According to r2SCAN, intermetallic TiPt$_{12}$In$_{3}$ (space group No. 123) has a net magnetization of 0.00 Bohr magnetons per atom.
According to r²SCAN+U, lithium nickel vanadate (LiNiVO$_{4}$) (space group No. 62) has a net magnetization of 0.00 Bohr magnetons per atom.
At the r²SCAN+rVV10 level, MgIn$_{4}$Al$_{2}$SiP$_{8}$ (space group No. 3) shows a net magnetization of 0.00 Bohr magnetons per atom.
According to r2SCAN, Cd$_{3}$Hf$_{5}$O$_{13}$ (cadmium hafnium oxide) (space group No. 148) has a net magnetization of 0.00 Bohr magnetons per atom.
At the r2SCAN level, K$_{7}$LiPb$_{8}$O$_{12}$ (potassium lithium lead oxide) (space group No. 146) shows a net magnetization of 0.00 Bohr magnetons per atom.
According to HSE06, orthorhombic lanthanum indium oxide has a net magnetization of 0.00 Bohr magnetons per atom.
According to HSEsol, BaMg$_{16}$Zn$_{15}$Te$_{32}$ (barium magnesium zinc telluride) (space group No. 121) has a net magnetization of 0.00 Bohr magnetons per atom.
According to r2SCAN, In$_{2}$Sn$_{2}$O$_{7}$ (indium tin oxide) (space group No. 227) has a net magnetization of 0.00 Bohr magnetons per atom.
According to HSE06+D3, ScClF2 (space group Cmcm) has a net magnetization of 0.00 Bohr magnetons per atom.
At the LDA level, Zr$_{6}$Al$_{4}$N$_{3}$ (zirconium aluminum nitride) (space group No. 63) shows a net magnetization of 0.00 Bohr magnetons per atom.
According to r2SCAN, sodium perruthenate (NaRuO$_{4}$) (space group No. 88) has a net magnetization of 0.00 Bohr magnetons per atom.
According to r²SCAN+U+rVV10, MnReSbO$_{7}$ (space group No. 147) has a net magnetization of 0.00 Bohr magnetons per atom.